First-principles data

PtPb (P63/mmc, No. 194), (10-10)-oriented surface / PET-MAD (on structures that it relaxed, not DFT) / barrier to splitting gaseous H2S by a learned potential, which relaxed the structures 0.00 eV / barrier to splitting adsorbed H2S by a learned potential, which relaxed the structures 0.26 eV